First-principles data

compound  space group  system  method  remark  result
Au₂Cu₃InSn₆  R3̄  (112̄0)-oriented surface, 11.2 Å film  HSE06 hybrid DFT  doubtful: it includes the strain energy of another functional's geometry  surface energy 0.6 J m⁻²
LaIrGe₂  Cmcm  (001)-oriented surface, 6.6 Å film  HSE06 hybrid DFT  -  work function φ 4.0 eV
Zr₄NS  -  (110) surface slab, about 8 Å thick ({100} on the underlying tetragonal axes), with Te for the outermost S  DFT (PBEsol)  -  work function φ 3.4 eV
La2PbI2  P-3m1  -  HSE06+D3(BJ)  -  calculated width of the largest electronic gap close to E_F 0.468 eV; calculated energy of the lowest unoccupied state relative to the highest occupied state 0.468 eV
CrPd3  Fmmm  neutral O interstitial, 32-atom cell  optPBE-vdW  -  electronic DOS in a window of about ±0.4 eV centered on the Fermi energy 1.143 states/eV per atom; total magnetization of the cell 0.060 Bohr magnetons; highest spin magnetic moment among all atomic sites 2.968 Bohr magnetons
Rb₄PtAs₂  R3̄m  Sn replacing As (SnAs), 1 in 8  HSE06 hybrid DFT  -  electronic DOS in a window of about ±0.4 eV centered on the Fermi energy 0.581 states/eV per atom
TiNbMoCo  Imm2  (100)-oriented surface, 9.6 Å film  r2SCAN meta-GGA  -  electronic DOS in a window of about ±0.2 eV centered on the Fermi energy 1.090 states/eV per atom
CrCo₄Ga₃  P4/mmm  Sn replacing Ga (SnGa) (14-fold site), 16.7% Sn  v2-sregTM  doubtful: the average over energy may be far from the value at the Fermi level itself, and can even change the other way  spin polarization P close to the Fermi level 50.27 %
SnGe3  P-6m2  P substituting for Ge (site 4 of 6), 1 in 36  rev-vdW-DF2  -  calculated energy of the lowest unoccupied state relative to the highest occupied state 0.000 eV
CsAgCl₃  I4/mmm  -  r2SCAN meta-GGA  -  electronic DOS in a window of about ±0.4 eV centered on the Fermi energy 0.220 states/eV per atom
Ag₆Al  R3̄  (0001)-oriented surface, 7.0 Å film  MVS  -  work function φ 4.5 eV
La2Fe2Al2C  C2/m  (010) surface, 4.2 Å film  DFT-LDA  -  electronic DOS in a window of about ±0.2 eV centered on the Fermi energy 0.785 states/eV per atom
MgNbOsGa  F4̄3m  neutral Nb-on-Mg antisite defect (NbMg), 32-atom cell  DD-RSH-CAM  -  calculated energy of the lowest unoccupied state relative to the highest occupied state 0.000 eV
Pd₅Ni  R32  (101̄0)-oriented surface, 8.1 Å film  r2SCAN meta-GGA  -  surface energy 1.7 J m⁻²
HgCd₄S₂Se₃  Cm  -  r2SCAN meta-GGA  -  mean atomic volume 28 A^3/atom
Ni₇Al₃  C2/m  -  r²SCAN+rVV10  -  electronic DOS in a window of about ±0.4 eV centered on the Fermi energy 0.743 states/eV per atom
BaNbRhAs2  I-4m2  -  r2SCAN meta-GGA  -  ΔE_f -0.9 eV/atom
Ir₂Ga  P2/m  neutral H interstitial defect (Hᵢ), 24-atom cell, Ga-rich  r2SCAN meta-GGA  -  defect formation enthalpy ΔH_f 0.7 eV
VAl₁₂  Im3̄  (001)-oriented surface, 11.3 Å film  DFT-LDA  -  electronic DOS in a window of about ±0.2 eV centered on the Fermi energy 0.500 states/eV per atom
Ca₂MgO₃  Immm  (010)-oriented surface, 11.6 Å film  HSE03  -  CBM depth below vacuum 1.0 eV
Ti₃Rh₂Pt₂  C2/m  Al replacing Pt (AlPt), 1 in 8  MACE-MPA-0 (machine-learned potential)  -  substitution energy E_sub 0.4 eV
VWMoRu  F4̄3m  -  DFT-LDA  doubtful: it includes the strain energy of another functional's geometry  ΔE_f 0.0 eV/atom
ScI3  R-3  sheet, 4 layers  rVV10  -  CBM depth below vacuum 4.3 eV
KDP-type H₆AsNO₄  -  W replacing As (WAs), 1 in 4  r2SCAN meta-GGA  -  a-axis lattice constant 7.795 Å; lattice parameter c 7.885 Å; avg. dopant–NN distance (4 neighbors) 1.781 Å; ΔV/V (per-atom volumes) 6.825 %